Simulation summary

Crystal & Symmetry & System & Method & Remark & Result \\
\hline
cristobalite-like GeSe2 & I-42d & Ni on Ge's site & r2SCAN+rVV10 & - & Bader charge on Ni for defect charge state q = -1 0.61 e; Bader charge on Ni for defect charge state q = -2 0.62 e \\
tetragonal perovskite TiBaO$_3$ & - & Ni$_\text{Ti}$ & DFT (r2SCAN) & the perfect host is probably unstable at 0 K; this charge state isn't settled & Bader charge on Ni for defect charge state q = +2 1.53 e \\
GeSi$_3$ & P$\bar{4}$m2 & Ni$_\text{Ge}$, an ordered alloy & DFT (r2SCAN) & may be far off, from a poor partition & Bader charge on Ni for defect charge state q = +1 -0.60 e \\